DFT results

cubic Mg4SnSiO8 (#216); PBE+D3(BJ); average volume per atom 10.5 Å3/atom